Calculated properties

1. amorphous Si66Mg18La16 oxide: hybrid DFT (HSE06) (remark: a learned potential made the glass) theoretical electronic gap counting tail states 5.785 eV
2. amorphous Al54Si46 oxynitride with 5% N: hybrid DFT (HSE06) (remark: a learned potential made the glass) theoretical electronic gap counting tail states 4.972 eV
3. silicon tantalum oxynitride glass (Ta/(Si+Ta) = 0.17, N/(N+O) = 0.05): DFT (r2SCAN) (remark: a learned potential made the glass) theoretical electronic gap counting tail states 2.993 eV
4. amorphous Al2O3-SiO2-Ta2O5-Y2O3 (molar ratio 24.2:48.5:16.7:10.6): hybrid DFT (HSE06) (remark: a learned potential made the glass) theoretical electronic gap counting tail states 5.212 eV